Calculated properties

Compound, Space group, Case, Method, Result
HfZrTi2O8, Cm, -, r2SCAN, shortest distance from Ti to its first shell of neighbours 1.749 Å; longest distance from Ti to its first shell of neighbours 2.031 Å
InGaN2, P-4m2, +2% uniaxial strain along [100], GFN1-xTB (tight binding), "energy relative to the unstrained cell 1.901 meV/atom; uniaxial stress, positive in tension 2.148 GPa"